At the DFT-r2SCAN level, CuTaS$_{2}$ (P6$_{3}$mc, no. 186) shows a formation energy from the elements of -0.91 eV per atom.
At the r2SCAN+rVV10 level, YAgS$_{2}$ (R$\bar{3}$m, no. 166) shows a formation energy from the elements of -1.49 eV per atom.
At the r2SCAN+rVV10 level, NpTeI (Pmmn, no. 59) shows a formation energy from the elements of -1.34 eV per atom.
At the DFT-r2SCAN level, TmAcNpO6 (P-31c) shows a formation energy from the elements of -3.55 eV per atom.
At the r2SCAN+U level, Fe$_{2}$(SeO$_{4}$)$_{3}$ (R$\bar{3}$, no. 148) shows a formation energy from the elements of -1.02 eV per atom.
At the DFT-r2SCAN level, Zr$_{5}$ZnSi$_{3}$ (P6$_{3}$/mcm, no. 193) shows a formation energy from the elements of -0.74 eV per atom.
At the DFT-r2SCAN level, CuSbOSe (Aem2, no. 39) shows a formation energy from the elements of -0.64 eV per atom.
At the DFT-r2SCAN level, SrCu2Si (Cmcm) shows a formation energy from the elements of -0.24 eV per atom.
According to r2SCAN+rVV10, RbScSe$_{4}$ (P4/nbm, no. 125) has a formation energy from the elements of -1.23 eV per atom.
According to DFT-r2SCAN, BaZn$_{2}$In$_{2}$ (I4/mmm, no. 139) has a formation energy from the elements of -0.41 eV per atom.
According to DFT-r2SCAN, SrGeV$_{2}$O$_{8}$ (C2/c, no. 15) has a formation energy from the elements of -2.58 eV per atom.
At the DFT-r2SCAN level, Sc$_{8}$CoAg$_{2}$ (C2/m, no. 12) shows a formation energy from the elements of -0.15 eV per atom.
According to DFT-r2SCAN, MnZn$_{5}$ (Cmmm, no. 65) has a formation energy from the elements of -0.06 eV per atom.
At the r2SCAN+rVV10 level, C$_{12}$H$_{12}$DyNaO$_{12}$ (C222$_{1}$, no. 20) shows a formation energy from the elements of -0.99 eV per atom.
At the r2SCAN+rVV10 level, C$_{24}$H$_{30}$N$_{4}$NiO$_{2}$ (P$\bar{1}$, no. 2) shows a formation energy from the elements of -0.10 eV per atom.
At the r2SCAN+rVV10 level, Rb$_{3}$TaTeSe$_{3}$ (R3m, no. 160) shows a formation energy from the elements of -1.23 eV per atom.
At the r2SCAN+rVV10 level, CH$_{6}$N$_{6}$O$_{5}$ (P$\bar{1}$, no. 2) shows a formation energy from the elements of -0.29 eV per atom.
At the DFT-r2SCAN level, CsInGe (P4/nmm, no. 129) shows a formation energy from the elements of -0.24 eV per atom.
According to DFT-r2SCAN, SrCu$_{2}$Sn$_{2}$ (P4/nmm, no. 129) has a formation energy from the elements of -0.35 eV per atom.
According to r2SCAN+rVV10, ZrH2Cl3 (P63/mmc) has a formation energy from the elements of -1.40 eV per atom.
At the r2SCAN+rVV10 level, Rb$_{2}$OsBr$_{4}$Cl$_{2}$ (C2/m, no. 12) shows a formation energy from the elements of -1.20 eV per atom.
According to r2SCAN+rVV10, InAl$_{3}$Sb$_{4}$ (P$\bar{4}$3m, no. 215) has a formation energy from the elements of -0.22 eV per atom.
At the DFT-r2SCAN level, LaRh$_{3}$Pt$_{2}$ (P6/mmm, no. 191) shows a formation energy from the elements of -0.57 eV per atom.
According to DFT-r2SCAN, VCo$_{2}$Pt$_{3}$ (Cmmm, no. 65) has a formation energy from the elements of -0.32 eV per atom.